{"formula": "Zr₂GeTe", "sg": "R3m, No. 160", "xc": "r2SCAN", "average volume per atom [Å^3/atom]": 22.7}
{"formula": "ZnBe₂Te₃", "sg": "Cc, No. 9", "xc": "r2SCAN", "average volume per atom [Å^3/atom]": 24.5}